r²SCAN run on amorphous oxide of In and Ga in the atomic ratio 1:2, Ga atom (bonded to 5 O; 3.16 Å from the defect) at interstitial H (charge -1; as a hydroxyl; nearest metals Ga at 2.4 Å, In at 2.7 Å, Ga at 2.8 Å, Ga at 3.1 Å and Ga at 3.2 Å) (remark: not checked against measurements; a learned potential made the glass; metals trap two of the electrons, and in HSE06 such forms are almost never as stable as charge +1; includes a lasting rearrangement of the glass; without the cell's charged background, about 0.2 eV higher per unit of positive charge; with the core hole its sign may differ) finished: ΔEB(Ga 1s, initial state) with respect to the pristine-film Ga average = 0.19 eV, Ga 1s BE shift (initial state only, same atom, defective minus pristine) = 0.08 eV
PBEsol on r2SCAN geometries run on NbAl3 (niobium trialuminide) in I4/mmm, platinum incorporated on the aluminum sublattice (Pt_Al), lowest of the nonequivalent sites, elemental-reference or zero-vacancy-energy bounds for the rich limits, equilibrium with other compounds disregarded (remark: not checked against measurements) finished: heat of solution of bulk platinum at the Nb-rich limit = -1.24 eV, heat of solution of bulk platinum at the Al-rich limit = -0.68 eV
r2SCAN+rVV10 run on m-HfO2(-111) surface without adsorbates, band of the antisymmetric C-H stretch of CH3 bonded to Si (5 modes per cell) at the reacting site after the step SiMe3Cl → SiMe3* + Cl*, A_cell = 1.3 nm² (remark: such values missed their lab check in r2SCAN+rVV10; the product may have lower forms) finished: ω_harm (lowest mode of the band) = 3078 cm-1, ν̃_harm of the band's highest-wavenumber component = 3112 cm-1, harmonic frequency (E ⊥ surface) = 3086 cm-1, IR frequency in the harmonic approximation, with the E-field along the surface = 3093 cm-1
HSE06 on r2SCAN geometries run on amorphous oxide of In and Zn in the atomic ratio 2:1, O atom (bonded to 4 In at 2.12 to 2.25 Å), undefected host, quenched structure no. 8 (remark: such values missed their lab check; a learned potential made the glass) finished: C_Q (e²qQ/h) of ¹⁷O = -2.93 MHz